[r²SCAN] non-crystalline Ga-Zn oxide of metal composition Ga:Zn = 1:2, O atom (neighbours Zn at 1.89 Å (which has 4 O), Zn at 1.92 Å (4 O), Zn at 1.95 Å (4 O); 2.45 Å from the defect) at an O vacancy (charge +1; the missing O was bonded to 2 Ga and 2 Zn; nearest metals Ga at 1.7 Å, Zn at 2.4 Å, Zn at 2.7 Å, Ga at 2.9 Å and Zn at 3.3 Å) (remark: not checked against measurements; a learned potential made the glass; it may ionize in a larger cell; this form is never the stable one in HSE06): contact hyperfine parameter for O-17 = -45.0 MHz, principal ¹⁷O hyperfine coupling constant of smallest magnitude = -35.1 MHz, intermediate-magnitude ¹⁷O A-tensor principal component = -35.2 MHz, principal ¹⁷O HFCC (largest in magnitude) = -64.7 MHz
[HSE06 on r2SCAN geometries] amorphous In-Ga-Zn oxide (In:Ga:Zn = 2:1:1), O atom (neighbours Ga at 1.88 Å (which has 5 O), Zn at 2.06 Å (4 O), Zn at 2.07 Å (4 O), In at 2.21 Å (6 O); H at 2.21 Å; 2.21 Å from the defect) at interstitial H (charge 0; as H on metal; nearest metals Zn at 1.8 Å, Zn at 1.9 Å, In at 2.0 Å, Zn at 2.4 Å and Ga at 3.2 Å) (remark: a learned potential made the glass; this form is never the stable one in HSE06): contact hyperfine parameter for O-17 = -47.7 MHz, principal ¹⁷O hyperfine coupling constant of smallest magnitude = -28.1 MHz, intermediate-magnitude ¹⁷O A-tensor principal component = -28.3 MHz, principal ¹⁷O HFCC (largest in magnitude) = -86.7 MHz
[HSE06 on r2SCAN geometries] amorphous InGaZnO4 of low density (5.24 g/cm³), O atom (neighbours In at 2.10 Å (which has 4 O), In at 2.11 Å (6 O), In at 2.15 Å (5 O); 3.28 Å from the defect) at an O vacancy (charge +1; the missing O was bonded to 1 In and 2 Zn; nearest metals Zn at 1.7 Å, In at 2.2 Å, Zn at 2.3 Å, Zn at 3.7 Å and In at 4.0 Å) (remark: not checked against measurements; a learned potential made the glass; this form is never the stable one in HSE06): contact hyperfine parameter for O-17 = -70.0 MHz, principal ¹⁷O hyperfine coupling constant of smallest magnitude = -53.0 MHz, intermediate-magnitude ¹⁷O A-tensor principal component = -53.0 MHz, principal ¹⁷O HFCC (largest in magnitude) = -105 MHz
[LAK on r2SCAN geometries] non-crystalline In–Ga–Zn oxide with [In]:[Ga]:[Zn] = 5:1:6, O atom (neighbours Zn at 2.02 Å (which has 4 O), Zn at 2.03 Å (4 O), In at 2.21 Å (6 O), In at 2.31 Å (5 O); 3.19 Å from the defect) at an O vacancy (charge +1; the missing O was bonded to 2 In and 2 Zn; nearest metals In at 2.0 Å, Zn at 2.0 Å, In at 2.5 Å, Zn at 2.7 Å and Zn at 3.1 Å) (remark: not checked against measurements; a learned potential made the glass; it may ionize in a larger cell; this form is never the stable one in HSE06): contact hyperfine parameter for O-17 = -57.5 MHz, principal ¹⁷O hyperfine coupling constant of smallest magnitude = -51.4 MHz, intermediate-magnitude ¹⁷O A-tensor principal component = -51.6 MHz, principal ¹⁷O HFCC (largest in magnitude) = -69.4 MHz
[LAK on r2SCAN geometries] non-crystalline In-Zn oxide of metal composition In:Zn = 1:2, O atom (neighbours Zn at 1.95 Å (which has 4 O), Zn at 2.03 Å (5 O), In at 2.11 Å (4 O), In at 2.23 Å (6 O); 3.04 Å from the defect) at an O vacancy (charge +1; the missing O was bonded to 2 In and 2 Zn; nearest metals In at 2.0 Å, Zn at 2.3 Å, Zn at 2.5 Å, In at 2.7 Å and Zn at 3.2 Å) (remark: not checked against measurements; a learned potential made the glass; it may ionize in a larger cell; this form is never the stable one in HSE06): contact hyperfine parameter for O-17 = -51.9 MHz, principal ¹⁷O hyperfine coupling constant of smallest magnitude = -41.2 MHz, intermediate-magnitude ¹⁷O A-tensor principal component = -41.5 MHz, principal ¹⁷O HFCC (largest in magnitude) = -73.1 MHz
[LAK on r2SCAN geometries] non-crystalline In–Ga–Zn oxide with [In]:[Ga]:[Zn] = 1:1:2, O atom (neighbours Zn at 1.99 Å (which has 4 O), Ga at 2.00 Å (4 O), Zn at 2.09 Å (4 O), In at 2.17 Å (4 O); 2.26 Å from the defect) at an O vacancy (charge +1; the missing O was bonded to 2 In and 1 Ga; nearest metals Ga at 1.8 Å, In at 2.2 Å, In at 2.2 Å, Ga at 3.3 Å and Ga at 3.5 Å) (remark: not checked against measurements; a learned potential made the glass; it may ionize in a larger cell; this form is never the stable one in HSE06): contact hyperfine parameter for O-17 = -87.0 MHz, principal ¹⁷O hyperfine coupling constant of smallest magnitude = -77.0 MHz, intermediate-magnitude ¹⁷O A-tensor principal component = -78.0 MHz, principal ¹⁷O HFCC (largest in magnitude) = -107 MHz
[r²SCAN] non-crystalline In-Ga oxide of metal composition In:Ga = 3:1, O atom (neighbours Ga at 1.89 Å (which has 3 O), In at 2.21 Å (5 O), In at 2.29 Å (6 O), In at 2.37 Å (6 O); 2.66 Å from the defect) at an O vacancy (charge +1; the missing O was bonded to 3 In and 1 Ga; nearest metals Ga at 1.9 Å, In at 2.1 Å, In at 2.4 Å, In at 2.5 Å and In at 3.7 Å) (remark: not checked against measurements; a learned potential made the glass; this form is never the stable one in HSE06): contact hyperfine parameter for O-17 = -55.9 MHz, principal ¹⁷O hyperfine coupling constant of smallest magnitude = -44.5 MHz, intermediate-magnitude ¹⁷O A-tensor principal component = -44.7 MHz, principal ¹⁷O HFCC (largest in magnitude) = -78.5 MHz
[LAK on r2SCAN geometries] amorphous In-Ga-Zn oxide (In:Ga:Zn = 1:3:6), O atom (neighbours Zn at 1.82 Å (which has 3 O), Zn at 1.87 Å (3 O), Zn at 1.88 Å (4 O); 3.6 Å from the defect) at an O vacancy (charge +1; the missing O was bonded to 1 Ga and 3 Zn; nearest metals Zn at 1.7 Å, Zn at 1.9 Å, Zn at 2.2 Å, Zn at 2.9 Å and Ga at 2.9 Å) (remark: not checked against measurements; a learned potential made the glass; this form is never the stable one in HSE06): contact hyperfine parameter for O-17 = -23.2 MHz, principal ¹⁷O hyperfine coupling constant of smallest magnitude = -16.5 MHz, intermediate-magnitude ¹⁷O A-tensor principal component = -16.7 MHz, principal ¹⁷O HFCC (largest in magnitude) = -36.6 MHz
[r²SCAN] non-crystalline In–Ga–Zn oxide with [In]:[Ga]:[Zn] = 5:1:3, O atom (neighbours Zn at 1.93 Å (which has 3 O), In at 2.18 Å (5 O), In at 2.22 Å (5 O), In at 2.24 Å (5 O); 2.61 Å from the defect) at an O vacancy (charge +1; the missing O was bonded to 2 In and 2 Zn; nearest metals Zn at 2.0 Å, Zn at 2.0 Å, In at 2.5 Å, In at 2.7 Å and Zn at 2.8 Å) (remark: not checked against measurements; a learned potential made the glass; it may ionize in a larger cell; this form is never the stable one in HSE06): contact hyperfine parameter for O-17 = -49.0 MHz, principal ¹⁷O hyperfine coupling constant of smallest magnitude = -42.2 MHz, intermediate-magnitude ¹⁷O A-tensor principal component = -42.4 MHz, principal ¹⁷O HFCC (largest in magnitude) = -62.3 MHz
[HSE06 on r2SCAN geometries] non-crystalline Ga-Zn oxide of metal composition Ga:Zn = 2:1, O atom (neighbours Ga at 1.85 Å (which has 3 O), Ga at 1.97 Å (5 O), Zn at 2.06 Å (4 O), Ga at 2.17 Å (5 O); 3.34 Å from the defect) at an O vacancy (charge +1; the missing O was bonded to 2 Ga and 2 Zn; nearest metals Ga at 1.8 Å, Zn at 2.1 Å, Ga at 2.4 Å, Zn at 2.5 Å and Ga at 3.4 Å) (remark: not checked against measurements; a learned potential made the glass; this form is never the stable one in HSE06): contact hyperfine parameter for O-17 = -49.2 MHz, principal ¹⁷O hyperfine coupling constant of smallest magnitude = -38.7 MHz, intermediate-magnitude ¹⁷O A-tensor principal component = -39.3 MHz, principal ¹⁷O HFCC (largest in magnitude) = -69.5 MHz
[HSE06 on r2SCAN geometries] amorphous Ga2O3, O atom (neighbours Ga at 1.91 Å (which has 4 O), Ga at 1.94 Å (5 O), Ga at 1.96 Å (4 O); 2.39 Å from the defect) at an O vacancy (charge +1; the missing O was bonded to 2 Ga; nearest metals Ga at 1.7 Å, Ga at 1.9 Å, Ga at 3.0 Å, Ga at 3.5 Å and Ga at 3.6 Å) (remark: not checked against measurements; a learned potential made the glass; this form is never the stable one in HSE06): contact hyperfine parameter for O-17 = -31.1 MHz, principal ¹⁷O hyperfine coupling constant of smallest magnitude = -18.2 MHz, intermediate-magnitude ¹⁷O A-tensor principal component = -18.6 MHz, principal ¹⁷O HFCC (largest in magnitude) = -56.4 MHz
[HSE06 on r2SCAN geometries] non-crystalline In–Ga–Zn oxide with [In]:[Ga]:[Zn] = 2:1:3, O atom (neighbours Zn at 1.91 Å (which has 3 O), Zn at 1.92 Å (5 O), Zn at 1.96 Å (5 O), Zn at 2.36 Å (4 O); 2.6 Å from the defect) at interstitial H (charge 0; as H on metal; nearest metals Zn at 1.7 Å, Zn at 1.8 Å, Zn at 2.1 Å, Zn at 3.5 Å and Ga at 3.5 Å) (remark: a learned potential made the glass; the structure isn't a minimum in HSE06; this form is never the stable one in HSE06): contact hyperfine parameter for O-17 = -19.8 MHz, principal ¹⁷O hyperfine coupling constant of smallest magnitude = 5.5 MHz, intermediate-magnitude ¹⁷O A-tensor principal component = 5.7 MHz, principal ¹⁷O HFCC (largest in magnitude) = -70.6 MHz
[HSE06 on r2SCAN geometries] non-crystalline In–Ga–Zn oxide with [In]:[Ga]:[Zn] = 3:2:1, O atom (neighbours Ga at 1.87 Å (which has 3 O), Ga at 1.87 Å (4 O), Zn at 1.93 Å (4 O); 3.17 Å from the defect) at an O vacancy (charge +1; the missing O was bonded to 1 In, 1 Ga and 1 Zn; nearest metals Ga at 1.9 Å, Zn at 2.5 Å, In at 2.6 Å, In at 3.1 Å and Ga at 3.4 Å) (remark: not checked against measurements; a learned potential made the glass; it may ionize in a larger cell; this form is never the stable one in HSE06): contact hyperfine parameter for O-17 = -58.4 MHz, principal ¹⁷O hyperfine coupling constant of smallest magnitude = -49.4 MHz, intermediate-magnitude ¹⁷O A-tensor principal component = -49.8 MHz, principal ¹⁷O HFCC (largest in magnitude) = -75.8 MHz
[HSE06 on r2SCAN geometries] amorphous In-Ga-Zn oxide (In:Ga:Zn = 2:3:1), O atom (neighbours Ga at 1.84 Å (which has 4 O), Ga at 1.85 Å (4 O), In at 2.16 Å (4 O); 2.43 Å from the defect) at an O vacancy (charge +1; the missing O was bonded to 2 In and 1 Ga; nearest metals In at 2.3 Å, In at 2.4 Å, Ga at 2.9 Å, In at 3.0 Å and Zn at 3.4 Å) (remark: not checked against measurements; a learned potential made the glass; it may ionize in a larger cell; this form is never the stable one in HSE06): contact hyperfine parameter for O-17 = -127 MHz, principal ¹⁷O hyperfine coupling constant of smallest magnitude = -120 MHz, intermediate-magnitude ¹⁷O A-tensor principal component = -120 MHz, principal ¹⁷O HFCC (largest in magnitude) = -142 MHz
[r²SCAN] non-crystalline In–Ga–Zn oxide with [In]:[Ga]:[Zn] = 1:3:2, O atom (neighbours Ga at 1.90 Å (which has 5 O), Ga at 1.96 Å (5 O), Zn at 2.03 Å (4 O), Zn at 2.12 Å (5 O); 2.67 Å from the defect) at interstitial H (charge 0; as H on metal; nearest metals Zn at 1.6 Å, Ga at 2.5 Å, Zn at 2.8 Å, Ga at 3.0 Å and In at 3.2 Å) (remark: a learned potential made the glass; the structure isn't a minimum in HSE06; this form is never the stable one in HSE06): contact hyperfine parameter for O-17 = -31.3 MHz, principal ¹⁷O hyperfine coupling constant of smallest magnitude = -14.8 MHz, intermediate-magnitude ¹⁷O A-tensor principal component = -14.9 MHz, principal ¹⁷O HFCC (largest in magnitude) = -64.2 MHz
[HSE06 on r2SCAN geometries] amorphous Ga-Zn oxide (Ga:Zn = 1:1), O atom (neighbours Ga at 1.85 Å (which has 4 O), Zn at 1.98 Å (4 O), Zn at 2.05 Å (5 O); H at 2.24 Å; 2.24 Å from the defect) at interstitial H (charge 0; as H on metal; nearest metals Zn at 1.7 Å, Zn at 1.9 Å, Ga at 3.1 Å, Zn at 3.4 Å and Ga at 3.6 Å) (remark: a learned potential made the glass; the structure isn't a minimum in HSE06; this form is never the stable one in HSE06): contact hyperfine parameter for O-17 = -55.0 MHz, principal ¹⁷O hyperfine coupling constant of smallest magnitude = -17.0 MHz, intermediate-magnitude ¹⁷O A-tensor principal component = -18.0 MHz, principal ¹⁷O HFCC (largest in magnitude) = -131 MHz
[LAK on r2SCAN geometries] amorphous In-Ga oxide (In:Ga = 1:2), O atom (neighbours Ga at 1.85 Å (which has 3 O), In at 2.11 Å (6 O), Ga at 2.14 Å (6 O), In at 2.27 Å (6 O); 3.99 Å from the defect) at an O vacancy holding one H (charge 0; as H on metal; the missing O was bonded to 1 In and 2 Ga; nearest metals Ga at 1.6 Å, Ga at 1.7 Å, In at 2.9 Å, Ga at 3.1 Å and Ga at 3.2 Å) (remark: not checked against measurements; a learned potential made the glass; this form is never the stable one in HSE06): contact hyperfine parameter for O-17 = -39.7 MHz, principal ¹⁷O hyperfine coupling constant of smallest magnitude = -28.5 MHz, intermediate-magnitude ¹⁷O A-tensor principal component = -28.8 MHz, principal ¹⁷O HFCC (largest in magnitude) = -61.8 MHz